Calculations on MoNbTaZrS8 (space group Pmm2) with rVV10 yield a V/N of 20.4 Å3/atom.